First-principles data

We ran rSCAN on LaFeGe3 (space group #107) and found that its average DOS within approximately ±0.2 eV of the Fermi level is 0.478 states/eV per atom. We ran DFT-PBE on AlGa (space group #62) (remark: doubtful) and found that its average DOS within approximately ±0.2 eV of the Fermi level is 0.356 states/eV per atom. We ran PBEsol+SOC on Ru5Pt3 (space group #187) (biaxially strained by +1.6% in the (0001) plane) and found that its average DOS within approximately ±0.2 eV of the Fermi level is 1.144 states/eV per atom. We ran DFT-r2SCAN on Ba3NiP2O (space group #123) and found that its average DOS within approximately ±0.2 eV of the Fermi level is 0.186 states/eV per atom, its spin polarization near the Fermi level is -19.11 % and its largest local magnetic moment (spin contribution) is 1.044 μ_B. We ran PBEsol+D3(BJ) on LaB6 (space group #221) (uniaxial strain ε = -1.5% along [001]) and found that its average DOS within approximately ±0.2 eV of the Fermi level is 0.122 states/eV per atom, its strain energy Es is 3.648 meV per atom and its σ (uniaxial, tension positive) is -7.846 GPa. We ran DFT (LDA) on Al3Pt2 (space group #166) (constrained to the Al3Ni2 lattice) (remark: doubtful) and found that its average DOS within approximately ±0.2 eV of the Fermi level is 0.438 states/eV per atom. We ran DFT (LDA) on InAuO (space group P4/mmm) and found that its average DOS within approximately ±0.2 eV of the Fermi level is 0.334 states/eV per atom and its Fermi velocity averaged over the Fermi surface is 5.094 10⁵ m/s. We ran DFT-PBE on AgAl3 (space group #123) (-3% biaxial strain in (001), no Poisson relaxation) (remark: doubtful) and found that its average DOS within approximately ±0.2 eV of the Fermi level is 0.340 states/eV per atom and its Fermi velocity averaged over the Fermi surface is 9.868 10⁵ m/s. We ran DFT-r2SCAN on HfZr (space group P-6m2) (-1% biaxial strain in the (0001) plane) and found that its average DOS within approximately ±0.2 eV of the Fermi level is 0.757 states/eV per atom, its Fermi velocity averaged over the Fermi surface is 3.640 10⁵ m/s, its strain energy Es is 2.993 meV per atom and its average in-plane stress (tensile positive) is -2.018 GPa. We ran DFT-r2SCAN on PtCoNiSi6 (space group P3m1) and found that its average DOS within approximately ±0.2 eV of the Fermi level is 0.159 states/eV per atom. When FeNiCdPb (space group #99) is calculated with DFT-PBEsol, the average DOS within approximately ±0.2 eV of the Fermi level is 0.896 states/eV per atom, the Fermi velocity averaged over the Fermi surface is 2.731 10⁵ m/s, the spin polarization near the Fermi level is -59.73 % and the largest local magnetic moment (spin contribution) is 2.574 μ_B. When Mo3Cr3Si2 (space group R32) (+3% uniaxial strain along [0001], other dimensions held) is calculated with DFT-PBE, the average DOS within approximately ±0.2 eV of the Fermi level is 0.682 states/eV per atom, the strain energy Es is 14.11 meV per atom and the σ (uniaxial, tension positive) is 11.13 GPa.